Task: estimate the r2SCAN result for 4H-SiC (P63mc) with B on 2.08% of the C sites (1.0×10²¹ cm⁻³) (periodic array of neutral dopants, site beside 4 Si (quasi-cubic), at the undoped r2SCAN lattice, site symmetry 3m) (remark: the same calculation in HSE06 missed its lab check; another form is close in energy, and other methods may prefer it).
Answer: spin-orbit-induced change in the Drude effective mass of the dopant-free host with the same number of holes in rigid bands 0.0 %

Task: estimate the r2SCAN result for phosphorus-doped SiGe (F-43m) with a dopant concentration of 2.2×10²⁰ atoms/cm³ (0.926% of the germanium replaced) (ordered alloy, periodically repeated neutral dopants, lattice constants fixed at the undoped r2SCAN values) (remark: the same calculation in HSE06 missed its lab check).
Answer: relative change in optical effective mass due to spin-orbit coupling for the undoped host with rigid bands at the same electron density -1 %

Q: What does r2SCAN give for P-4m2 Si3Ge with 7.5×10²⁰ In atoms/cm³ occupying 6.25% of the Ge positions (ordered alloy, periodically repeated neutral dopants, lattice constants fixed at the undoped r2SCAN values) (remark: the same calculation in HSE06 missed its lab check)?
A: The spin-orbit-induced change in the Drude effective mass of the dopant-free host with the same number of holes in rigid bands is 5 %.

Q: What does r2SCAN give for Cd-substituted GaN (P63mc, Ga-site dopant fraction 2.08%, dopant density 9.2×10²⁰ cm⁻³) (neutral dopants on a regular lattice, r2SCAN cell of the dopant-free crystal) (remark: the same calculation in HSE06 missed its lab check)?
A: The spin-orbit-induced change in the Drude effective mass of the dopant-free host with the same number of holes in rigid bands is 0.0 %.

Q: What does r2SCAN give for 3C-SiC:N (F-43m, [N] = 3.0×10²¹ cm⁻³, 6.25% of C sites) (neutral dopants on a regular lattice, r2SCAN cell of the dopant-free crystal) (remark: the same calculation in HSE06 missed its lab check)?
A: The relative change in optical effective mass due to spin-orbit coupling for the undoped host with rigid bands at the same electron density is 0.0 %.

Q: What does r2SCAN give for P-4m2 Si3Ge with 1.9×10²⁰ In atoms/cm³ occupying 1.56% of the Ge positions (ordered alloy, periodically repeated neutral dopants, lattice constants fixed at the undoped r2SCAN values) (remark: the same calculation in HSE06 missed its lab check)?
A: The spin-orbit-induced change in the Drude effective mass of the dopant-free host with the same number of holes in rigid bands is 13 %.

Q: What does r²SCAN on r²SCAN+rVV10 geometries give for 2H-WS2 (P63/mmc) with P on 6.25% of the S sites (2.3×10²¹ cm⁻³) (bulk layered crystal, periodic array of neutral dopants, at the undoped r2SCAN+rVV10 lattice) (remark: the same calculation in HSE06 missed its lab check)?
A: The spin-orbit-induced change in the Drude effective mass of the dopant-free host with the same number of holes in rigid bands is 0.0 %.

Q: What does r2SCAN give for Cl-doped In2O3 (Ia-3, 9.5×10²⁰ cm⁻³, 2.08% of O sites substituted) (neutral dopants on a regular lattice, r2SCAN cell of the dopant-free crystal) (remark: the same calculation in HSE06 missed its lab check)?
A: The relative change in optical effective mass due to spin-orbit coupling for the undoped host with rigid bands at the same electron density is 0.0 %.

Q: What does r2SCAN give for Si (Fd-3m) substitutionally doped with 1.5×10²¹ cm⁻³ Al (3.12 at.%) (neutral dopants on a regular lattice, r2SCAN cell of the dopant-free crystal) (remark: the same calculation in HSE06 missed its lab check)?
A: The spin-orbit-induced change in the Drude effective mass of the dopant-free host with the same number of holes in rigid bands is 1 %.

Q: What does r2SCAN give for the P63mc phase of ZnO incorporating 2.6×10²¹ F atoms per cm³ in place of 6.25% of its O atoms (neutral dopants on a regular lattice, r2SCAN cell of the dopant-free crystal) (remark: the same calculation in HSE06 missed its lab check)?
A: The relative change in optical effective mass due to spin-orbit coupling for the undoped host with rigid bands at the same electron density is 0.0 %.

Q: What does r2SCAN give for SnO2 (P42/mnm) with Mo on 6.25% of the Sn sites (1.7×10²¹ cm⁻³) (periodic array of neutral dopants, at the undoped r2SCAN lattice) (remark: the same calculation in HSE06 missed its lab check; dopant states pin the Fermi level, so the carrier count is an estimate)?
A: The relative change in optical effective mass due to spin-orbit coupling for the undoped host with rigid bands at the same electron density is 0.0 %.

Q: What does r²SCAN on r²SCAN+rVV10 geometries give for hexagonal 2H-WS2 (P63/mmc) with S sites 1.56% occupied by N (5.7×10²⁰ dopants/cm³) (neutral impurities arranged periodically in the bulk layered host, at the pure host's r2SCAN+rVV10 lattice constants) (remark: the same calculation in HSE06 missed its lab check)?
A: The spin-orbit-induced change in the Drude effective mass of the dopant-free host with the same number of holes in rigid bands is 1 %.

Task: estimate the r2SCAN result for the P63mc phase of ZnO incorporating 2.6×10²¹ In atoms per cm³ in place of 6.25% of its Zn atoms (neutral dopants on a regular lattice, r2SCAN cell of the dopant-free crystal) (remark: the same calculation in HSE06 missed its lab check).
Answer: relative change in optical effective mass due to spin-orbit coupling for the undoped host with rigid bands at the same electron density 0.0 %

Q: What does r2SCAN give for the P63mc phase of ZnO incorporating 1.2×10²¹ Zr atoms per cm³ in place of 2.78% of its Zn atoms (neutral dopants on a regular lattice, r2SCAN cell of the dopant-free crystal) (remark: the same calculation in HSE06 missed its lab check)?
A: The relative change in optical effective mass due to spin-orbit coupling for the undoped host with rigid bands at the same electron density is 0.0 %.

Q: What does r2SCAN give for 3C-SiC:Ga (F-43m, [Ga] = 1.5×10²¹ cm⁻³, 3.12% of Si sites) (neutral dopants on a regular lattice, r2SCAN cell of the dopant-free crystal) (remark: the same calculation in HSE06 missed its lab check)?
A: The spin-orbit-induced change in the Drude effective mass of the dopant-free host with the same number of holes in rigid bands is 0.0 %.

Task: estimate the r²SCAN on r²SCAN+rVV10 geometries result for 2H-WS2 (P63/mmc) with V on 2% of the W sites (3.7×10²⁰ cm⁻³) (bulk layered crystal, periodic array of neutral dopants, at the undoped r2SCAN+rVV10 lattice) (remark: the same calculation in HSE06 missed its lab check).
Answer: spin-orbit-induced change in the Drude effective mass of the dopant-free host with the same number of holes in rigid bands 0.0 %

Q: What does r2SCAN give for thallium-doped SiGe (F-43m) with a dopant concentration of 3.7×10²⁰ atoms/cm³ (1.56% of the germanium replaced) (ordered alloy, periodically repeated neutral dopants, lattice constants fixed at the undoped r2SCAN values) (remark: the same calculation in HSE06 missed its lab check)?
A: The spin-orbit-induced change in the Drude effective mass of the dopant-free host with the same number of holes in rigid bands is 14 %.

Task: estimate the r²SCAN on r²SCAN+rVV10 geometries result for hexagonal 2H-WS2 (P63/mmc) with W sites 4.17% occupied by Ta (7.7×10²⁰ dopants/cm³) (neutral impurities arranged periodically in the bulk layered host, at the pure host's r2SCAN+rVV10 lattice constants) (remark: the same calculation in HSE06 missed its lab check).
Answer: spin-orbit-induced change in the Drude effective mass of the dopant-free host with the same number of holes in rigid bands 0.0 %

Task: estimate the r2SCAN result for P-4m2 Si3Ge with 1.9×10²⁰ Al atoms/cm³ occupying 1.56% of the Ge positions (ordered alloy, periodically repeated neutral dopants, lattice constants fixed at the undoped r2SCAN values) (remark: the same calculation in HSE06 missed its lab check).
Answer: spin-orbit-induced change in the Drude effective mass of the dopant-free host with the same number of holes in rigid bands 13 %

Task: estimate the r2SCAN result for germanium-doped InP (F-43m) with a dopant concentration of 7.3×10²⁰ atoms/cm³ (3.7% of the phosphorus replaced) (periodically arranged neutral dopants, cell fixed to the undoped r2SCAN+rVV10 one) (remark: the same calculation in HSE06 missed its lab check).
Answer: spin-orbit-induced change in the Drude effective mass of the dopant-free host with the same number of holes in rigid bands 7 %

Q: What does r2SCAN give for In2O3 (Ia-3) at a substitutional Cl doping level of 1.9×10²¹/cm³ (4.17% of O positions) (neutral dopants on a regular lattice, r2SCAN cell of the dopant-free crystal) (remark: the same calculation in HSE06 missed its lab check)?
A: The relative change in optical effective mass due to spin-orbit coupling for the undoped host with rigid bands at the same electron density is 0.0 %.

Task: estimate the r2SCAN result for Si3Ge (P-4m2) with Sb on 2.08% of the Si sites (7.5×10²⁰ cm⁻³) (ordered alloy, periodic array of neutral dopants, site beside 2 Si and 2 Ge, at the undoped r2SCAN lattice, site symmetry mm2) (remark: the same calculation in HSE06 missed its lab check; another form is close in energy, and other methods may prefer it).
Answer: relative change in optical effective mass due to spin-orbit coupling for the undoped host with rigid bands at the same electron density 0.0 %

Task: estimate the r2SCAN result for the F-43m phase of SiGe with Al-for-Ge substitution at 6.25% of the Ge positions (doping level 1.5×10²¹ cm⁻³) (ordered alloy, periodically repeated neutral dopants, lattice constants fixed at the undoped r2SCAN values) (remark: the same calculation in HSE06 missed its lab check).
Answer: spin-orbit-induced change in the Drude effective mass of the dopant-free host with the same number of holes in rigid bands 5 %

Q: What does r2SCAN give for P-4m2 Si3Ge with 7.5×10²⁰ Te atoms/cm³ occupying 2.08% of the Si positions (ordered alloy, periodic array of neutral dopants, site beside 2 Si and 2 Ge, at the undoped r2SCAN lattice, site symmetry mm2) (remark: the same calculation in HSE06 missed its lab check; another form is close in energy, and other methods may prefer it)?
A: The relative change in optical effective mass due to spin-orbit coupling for the undoped host with rigid bands at the same electron density is 0.0 %.

Task: estimate the r2SCAN result for Si (Fd-3m) with As on 0.781% of the Si sites (3.9×10²⁰ cm⁻³) (periodic array of neutral dopants, at the undoped r2SCAN lattice) (remark: the same calculation in HSE06 missed its lab check).
Answer: relative change in optical effective mass due to spin-orbit coupling for the undoped host with rigid bands at the same electron density 0.0 %

Task: estimate the r²SCAN on r²SCAN+rVV10 geometries result for 2H-MoS2 (P63/mmc) with V on 4.17% of the Mo sites (7.7×10²⁰ cm⁻³) (bulk layered crystal, periodic array of neutral dopants, at the undoped r2SCAN+rVV10 lattice) (remark: the same calculation in HSE06 missed its lab check).
Answer: spin-orbit-induced change in the Drude effective mass of the dopant-free host with the same number of holes in rigid bands 0.0 %

Q: What does r²SCAN on r²SCAN+rVV10 geometries give for hexagonal 2H-MoS2 (P63/mmc) with S sites 1% occupied by P (3.7×10²⁰ dopants/cm³) (neutral impurities arranged periodically in the bulk layered host, at the pure host's r2SCAN+rVV10 lattice constants) (remark: the same calculation in HSE06 missed its lab check)?
A: The spin-orbit-induced change in the Drude effective mass of the dopant-free host with the same number of holes in rigid bands is 0.0 %.

Task: estimate the r2SCAN result for GaN (P63mc) with Ge on 2.78% of the Ga sites (1.2×10²¹ cm⁻³) (periodic array of neutral dopants, at the undoped r2SCAN lattice) (remark: the same calculation in HSE06 missed its lab check).
Answer: relative change in optical effective mass due to spin-orbit coupling for the undoped host with rigid bands at the same electron density 0.0 %

Task: estimate the r2SCAN result for the F-43m phase of InP with Sn-for-In substitution at 6.25% of the In positions (doping level 1.2×10²¹ cm⁻³) (periodically arranged neutral dopants, cell fixed to the undoped r2SCAN+rVV10 one) (remark: the same calculation in HSE06 missed its lab check).
Answer: relative change in optical effective mass due to spin-orbit coupling for the undoped host with rigid bands at the same electron density 0.0 %